Simulation summary

| Formula | Functional | Remark | Hopping diffusion barrier in the easiest direction [eV] |
|---|---|---|---|
| P_1 on clean InAs(110) | r2SCAN+rVV10 | this method missed its lab check on barriers; a lower route may have been missed; the adatom is metastable, as it's lower once it enters or rearranges the surface; it may sink or react before it hops; probably depends on the cell's size | 1.076 |